First-principles data

With r²SCAN, we obtain for an O atom (bonded to 3 In at 2.06 to 2.15 Å) in amorphous multicomponent oxide with In, Ga and Zn cations in a mole ratio of 10:1:1 (quenched sample no. 3, free of defects) (remark: such values missed their lab check; a learned potential made the glass) a ¹⁷O quadrupolar coupling constant C_Q of 4.44 MHz and an EFG tensor asymmetry of 0.77. With optB88-vdW//rev-vdW-DF2, we obtain for CHCHCHCHC adsorbed on Ru(10-15) (remark: the same calculation in rev-vdW-DF2 missed its lab check) a formation energy relative to CH4(g) and H2(g) of 3.77 eV. With r²SCAN, we obtain for an In atom (bonded to 5 O; 3.86 Å from the defect) at an O vacancy (charge 0; the missing O was bonded to 1 In, 1 Ga and 1 Zn; nearest metals In at 1.6 Å, Ga at 1.7 Å, Zn at 2.2 Å, Zn at 3.0 Å and Ga at 3.6 Å) in InGaZnO4 (amorphous) (remark: such values missed their lab check, which had only other elements; a learned potential made the glass) a ¹¹⁵In quadrupolar coupling constant C_Q of 183 MHz and an EFG tensor asymmetry of 0.65. With LAK on r²SCAN geometries, we obtain for a Zn atom (bonded to 4 O; to 5 O without the defect; 2.74 Å from the defect) at interstitial H (charge -1; as a hydroxyl; nearest metals Zn at 2.4 Å, In at 2.5 Å, Zn at 2.7 Å, Zn at 2.7 Å and In at 2.9 Å) in amorphous multicomponent oxide with In, Ga and Zn cations in a mole ratio of 2:1:2 (remark: such values missed their lab check; a learned potential made the glass; metals trap two of the electrons, and in HSE06 such forms are almost never as stable as charge +1; includes a lasting rearrangement of the glass) a C_Q(⁶⁷Zn) of 24.3 MHz.